Compound	Method	Remark	Result
crystalline HfTiN2 on amorphous HfSiO4 with 4.5 O/nm² between them	r2SCAN	a learned potential made the glass; this method failed its lab check	WF_eff 4.659 eV
CoGa3(001) [P4_2/mnm]/CdS(110) [F-43m]	r2SCAN+rVV10	-	shortest film–substrate distance 2.22 angstrom; interface dipole potential 0.21 eV
Ga2O3(10-11) [R-3c]/MgWO4(010) [P2/c]	r2SCAN+rVV10	-	ideal work of separation (W_sep) 0.89 J/m^2; shortest film–substrate distance 2.01 angstrom; interface dipole potential 1.11 eV
VB2 on an AlGaN2(000-1) substrate	r2SCAN with HSE06 band edges	this method failed its lab check	electron Schottky barrier 1.73 eV; hole Schottky barrier 2.45 eV